Calculated properties

In experiments on Fe4As5O13 (P-1), the density is 4.3 g/cm³ (schneiderhöhnite, measured specific gravity). r2SCAN+U predicts that Fe<sub>4</sub>As<sub>5</sub>O<sub>13</sub> (P-1, No. 2) has a density of 4.44 g cm⁻³ and an E<sub>compound</sub> − E<sub>competing</sub> phases of -10 meV per atom. r2SCAN+rVV10 predicts that Ag₈Hg₃Sn₄ReSe₁₆ (P1) has a density of 6.51 g cm⁻³, an E<sub>compound</sub> − E<sub>competing</sub> phases of 118 meV per atom and an atomisation energy per atom of 3.08 eV per atom. r2SCAN meta-GGA predicts that Ta4MoFe (P4/mmm) has a density of 14.80 g cm⁻³, an E<sub>compound</sub> − E<sub>competing</sub> phases of 17 meV per atom, an atomisation energy per atom of 7.12 eV per atom and a Fermi-level density of states of 0.57 per eV per atom. r2SCAN meta-GGA gives LiZr2N3 (Cmcm) a density of 4.63 g cm⁻³, an E<sub>compound</sub> − E<sub>competing</sub> phases of 107 meV per atom and an atomisation energy per atom of 6.15 eV per atom. r2SCAN+rVV10 predicts that CeHf2N4 (Pnma) has a density of 10.36 g cm⁻³, an E<sub>compound</sub> − E<sub>competing</sub> phases of 40 meV per atom and an atomisation energy per atom of 7.13 eV per atom. r2SCAN+U gives Fe<sub>13</sub>Ti<sub>7</sub>O<sub>30</sub> (P1, No. 1) a density of 4.88 g cm⁻³ and an E<sub>compound</sub> − E<sub>competing</sub> phases of 10 meV per atom. r2SCAN meta-GGA gives ErNi₄Ge (Cmmm) a density of 9.73 g cm⁻³, an E<sub>compound</sub> − E<sub>competing</sub> phases of -29 meV per atom and a Fermi-level density of states of 0.63 per eV per atom. r2SCAN meta-GGA predicts that Ba<sub>2</sub>MnO<sub>4</sub> (Pnma, No. 62) has a density of 5.64 g cm⁻³, an E<sub>compound</sub> − E<sub>competing</sub> phases of 78 meV per atom and an atomisation energy per atom of 5.27 eV per atom. r2SCAN+rVV10 predicts that BiZr<sub>4</sub>Te<sub>3</sub> (P-6m2, No. 187) has a density of 8.11 g cm⁻³, an E<sub>compound</sub> − E<sub>competing</sub> phases of 37 meV per atom, an atomisation energy per atom of 5.14 eV per atom and a Fermi-level density of states of 0.52 per eV per atom. In experiments on Mo (Im-3m), the density is 10.2 g/cm³ (cubic) and the cohesive energy is 6.81 eV per atom (bcc). r2SCAN+rVV10 gives molybdenum (Im-3m, No. 229) a density of 10.26 g cm⁻³, an atomisation energy per atom of 6.00 eV per atom and a Fermi-level density of states of 0.55 per eV per atom. r2SCAN+rVV10 predicts that Sr<sub>7</sub>Bi<sub>3</sub>O<sub>2</sub> (I4/mmm, No. 139) has a density of 5.94 g cm⁻³, an E<sub>compound</sub> − E<sub>competing</sub> phases of 54 meV per atom, an atomisation energy per atom of 3.97 eV per atom and a Fermi-level density of states of 0.32 per eV per atom. r2SCAN meta-GGA predicts that LaTaN<sub>3</sub> (P2<sub>1</sub>/c, No. 14) has a density of 8.79 g cm⁻³, an E<sub>compound</sub> − E<sub>competing</sub> phases of 59 meV per atom and an atomisation energy per atom of 6.62 eV per atom.